| Formula | Space group | System | Method | Remark | Result |
|---|---|---|---|---|---|
| V4AuCuC2 | P-6m2 | - | PET-MAD-S 1.6 (machine-learned potential) | - | lowest zone-center optical phonon frequency (negative if imaginary) 68.49 cm⁻¹ |
| BaEu4Na | P4/mmm | - | r2SCAN | - | lowest zone-center optical phonon frequency (negative if imaginary) 23.71 cm⁻¹ |
| TiPt4Al | Cmmm | +2% (001) biaxial strain | EAM (force field) | doubtful: it relaxed to a cell whose proportions differ from the given one's by over 8% | lowest zone-center optical phonon frequency (negative if imaginary) 64.19 cm⁻¹ |
| HfZr2Pt3Zn3 | Amm2 | - | PET-OMAD-S (machine-learned potential) | - | lowest zone-center optical phonon frequency (negative if imaginary) 90.09 cm⁻¹ |
| Zn2ZrN2 | P-3m1 | - | PBEsol | - | lowest zone-center optical phonon frequency (negative if imaginary) 54.81 cm⁻¹ |
| MoNi | P4/mmm | on the lattice of MoIr | PBEsol | - | lowest zone-center optical phonon frequency (negative if imaginary) 132.3 cm⁻¹ |
| CsInS2 | I4/mcm | - | PBEsol | - | lowest zone-center optical phonon frequency (negative if imaginary) 47.45 cm⁻¹; one-third of the trace of the high-frequency dielectric tensor 4.856; mean long-wavelength refractive index 2.204; Δn (n_e − n_o) 0.285 |
| BiAlF6 | R-3 | under 8 GPa | PBEsol | - | lowest zone-center optical phonon frequency (negative if imaginary) 100.2 cm⁻¹ |
| Pb3ZnSe2Te2 | Amm2 | - | LDA | - | lowest zone-center optical phonon frequency (negative if imaginary) 28.85 cm⁻¹ |
| Ti4RhCu3 | P4mm | - | PBEsol | - | lowest zone-center optical phonon frequency (negative if imaginary) 57.24 cm⁻¹ |
| SrPtZn2 | R3m | - | PBEsol | - | lowest zone-center optical phonon frequency (negative if imaginary) 68.43 cm⁻¹; phonon resistivity ρ_ph perpendicular to c at T = 300 K 15.86 μΩ·cm; phonon-limited resistivity along the c axis at 300 K 49.14 μΩ·cm; λ 0.509; electronic MFP λ_e (T = 300 K) 6.886 nm |
| Na2AgAs | Cmcm | - | PBEsol | - | lowest zone-center optical phonon frequency (negative if imaginary) 62.61 cm⁻¹; average lattice thermal conductivity at 300 K 1.412 W/(m K); Tr(κ_L)/3 at 300 K with zero isotopic mass variance 1.414 W/(m K) |
| Ba2Tl2O5 | Ima2 | +2.4% (001) biaxial strain | PBEsol | - | lowest zone-center optical phonon frequency (negative if imaginary) -268.5 cm⁻¹ |
| Sr2ThS4 | Cmmm | - | r2SCAN | - | lowest zone-center optical phonon frequency (negative if imaginary) 49.36 cm⁻¹; one-third of the trace of the high-frequency dielectric tensor 4.116; mean long-wavelength refractive index 2.029 |
| HfV2C3 | P-3m1 | - | SevenNet-l3i5 (machine-learned potential) | - | lowest zone-center optical phonon frequency (negative if imaginary) 134.0 cm⁻¹ |
| TaW2NbP4 | P-6m2 | - | PET-OMat-S (machine-learned potential) | - | lowest zone-center optical phonon frequency (negative if imaginary) 94.14 cm⁻¹ |
| FrYSe2 | R-3m | -0.8% uniaxial strain parallel to [11-20] | PET-MAD-S 1.6 (machine-learned potential) | - | lowest zone-center optical phonon frequency (negative if imaginary) 37.26 cm⁻¹ |
| ZnTe | R3m | - | PBEsol | - | lowest zone-center optical phonon frequency (negative if imaginary) 29.28 cm⁻¹ |
| K2CaHfS4 | P2/m | - | BEEF-vdW | - | lowest zone-center optical phonon frequency (negative if imaginary) 43.13 cm⁻¹ |
| IrGa2 | Fm-3m | - | vdW-DF-C09 | - | lowest zone-center optical phonon frequency (negative if imaginary) 165.0 cm⁻¹ |
| Y6InBiO2 | Fm-3m | +0.5% uniaxial strain parallel to [110] | PBEsol | - | lowest zone-center optical phonon frequency (negative if imaginary) 66.98 cm⁻¹ |
| BaCaBeSb2 | Cmc21 | - | r2SCAN | - | lowest zone-center optical phonon frequency (negative if imaginary) 54.25 cm⁻¹ |
| NiAsS | Pmn21 | - | PBEsol | - | lowest zone-center optical phonon frequency (negative if imaginary) 121.9 cm⁻¹; λ 0.389; electronic MFP λ_e (T = 300 K) 5.805 nm |
| LaFe2Ga2 | I4/mmm | - | optPBE-vdW | - | lowest zone-center optical phonon frequency (negative if imaginary) 70.32 cm⁻¹ |